Calculated properties

Task: estimate the r²SCAN+rVV10 result for the band of the O-H stretch of weakly hydrogen-bonded OH bonded to Si (the lower in wavenumber of 2 such; one mode per cell) at the reacting site before the step O-H* + SiH2I2 → O-SiH2I* + HI on α-cristobalite SiO2(101) with 4.9 single silanols per nm² (1.6 nm² cell).
Answer: average length of the stretching bonds 0.968 angstrom, Cartesian harmonic force constant k coupling the two atoms along their bond 47.1 eV/Å² and hydrogen-to-oxygen distance in the hydrogen bond 2.30 angstrom

Q: What does HSE06 ΔSCF on r²SCAN geometries give for an O atom (of a hydroxyl; neighbours Ga at 1.90 Å (which has 5 O), In at 2.19 Å (5 O); H at 0.981 Å; 0.98 Å from the defect) at interstitial H (charge -1; as a hydroxyl; nearest metals Ga at 2.3 Å, Ga at 2.4 Å, In at 2.6 Å, In at 2.8 Å and Ga at 3.0 Å) in amorphous indium gallium oxide with an atomic In:Ga ratio of 2:1 (remark: a learned potential made the glass; it may ionize in a larger cell; metals trap two of the electrons, and in HSE06 such forms are almost never as stable as charge +1; includes a lasting rearrangement of the glass; without the cell's charged background, about 0.2 eV higher per unit of positive charge)?
A: The XPS chemical shift ΔE_b of the O 1s level relative to its mean in the defect-free film is 0.24 eV.

Q: What does HSE06-D3(BJ)//r²SCAN+rVV10 give for the reaction O-AlMe(OiPr)* + H2O → O-Al(OH)(OiPr)* + CH4 (co-reactant's ligand exchange; following O-H* + AlMe2(OiPr) → O-AlMe(OiPr)* + CH4; the grafted Al is bonded to two O and one OH of the surface) on hydroxylated m-ZrO2(001) with 7.5 bridging OH per nm² (cell area 1.07 nm²) (remark: r2SCAN+rVV10 missed its lab check on barriers)?
A: The reaction barrier with respect to the adsorbed initial state is 0.93 eV, the saddle-point energy relative to the reactant asymptote is 0.00 eV and the E_a,rev (from adsorbed products) is 1.09 eV.

Task: estimate the binary-encounter-Bethe (BEB) theory on G0W0 levels//ωB97X-D3(BJ) result for gaseous SiMe3(Me-amd) (name: (N,N'-dimethylacetamidinato)trimethylsilane) (remark: not checked against measurements).
Answer: 10 eV total electron ionisation (EI) cross-section 0.449 Å², 12 eV total electron ionisation (EI) cross-section 1.45 Å², 15 eV total electron ionisation (EI) cross-section 4.24 Å², 20 eV total electron ionisation (EI) cross-section 11.0 Å², 30 eV total electron ionisation (EI) cross-section 20.5 Å² and 50 eV total electron ionisation (EI) cross-section 28.0 Å²

Task: estimate the harmonic transition-state theory on RPBE//rev-vdW-DF2 result for the reaction Rh(MeCp)(chd)* → Rh(cyclo[C(CH2)CHCHCHCH])(chd)* + H* on Rh(211) precovered with 7.9 NH per nm² (1.78 nm² cell, chd: 1,3-cyclohexadiene) (remark: may be too fast, as any rise to the separated fragments isn't counted; the reactant is unbound in this method, so this means little).
Answer: log10 of the rate constant of the forward reaction in s⁻¹ at 200 °C -8.3, log10 of the rate constant of the forward reaction in s⁻¹ at 300 °C -4.9 and log10 of the rate constant of the forward reaction in s⁻¹ at 400 °C -2.4

Q: What does hybrid DFT (HSE06) give for a C dangling bond (backed by three Si, a C adatom over a second-layer C) near the interface of SiO2 on the polar faces of 4H-SiC (0.5 Å into the amorphous SiO2 from interface 1, the Si face, (0001), of 4H-SiC against SiO2, total charge 0, reaction: among the atoms of C• + H2O, a step that breaks Si-C and O-H and forms C-H) (remark: one path at one site in one model; the start is hardly a minimum; not checked against measurements)?
A: The energy of reaction (final minus initial state) is -3.21 eV.

Task: estimate the r²SCAN+rVV10 result for Hf0.5Zr0.5O2:La,Cl (P21/c monoclinic) with 6.25% cation-site La and 3.12% anion-site Cl (zero external stress, random alloy modelled by one Hf15Zr15La2O62Cl2 SQS).
Answer: theoretical density 7.848 g cm⁻³ and effective polar phonon frequency 326 cm-1

Q: What does r²SCAN+rVV10 give for a free-standing (110) film of 8 cation layers cut from monoclinic (P21/c) Hf0.5Zr0.5O2 (Hf and Zr in alternate planes, with 1 HCl taken up on each face per 38 Å² cell) (remark: not checked against measurements; sensitive to the arrangement of H)?
A: The bulk-referenced out-of-plane strain between cation planes 7 and 8 (labeled from the higher-vacuum-level side) is -7.5 %.